First-principles data

| compound | space group | system | functional | result |
|---|---|---|---|---|
| TiNiSi | P-62m | - | GGA-PBEsol | min. optical phonon freq. at Γ (imag. as negative) 138.7 cm^-1 |
| In2Ga2PSb3 | P3m1, no. 156 | - | r²SCAN | min. optical phonon freq. at Γ (imag. as negative) 31.86 cm^-1 |
| AsSCl | P63mc | - | LDA | min. optical phonon freq. at Γ (imag. as negative) 28.98 cm^-1; relative permittivity ε_r (electronic contribution, averaged over directions) 9.857; isotropically averaged refractive index n(λ → ∞) 3.140 |
| Ca2CuO3 | Immm, no. 71 | (100)-plane biaxial strain: -2% | HSE | min. optical phonon freq. at Γ (imag. as negative) 169.4 cm^-1 |
| YCuTl5 | P4/mmm, no. 123 | - | r²SCAN | min. optical phonon freq. at Γ (imag. as negative) 41.06 cm^-1 |
| B19 WIr | Pmma | +1.5% biaxial strain in the (100) plane, other dimensions held | PET-OMat-S (machine-learned potential) | min. optical phonon freq. at Γ (imag. as negative) 79.36 cm^-1 |
| Sr3Ga2SnSi | Imm2, no. 44 | - | HSE | min. optical phonon freq. at Γ (imag. as negative) 58.04 cm^-1 |
| AuCuAl2Se4 | I-4, no. 82 | +2.25% [100]/[001] shear strain | HSE | min. optical phonon freq. at Γ (imag. as negative) 24.61 cm^-1 |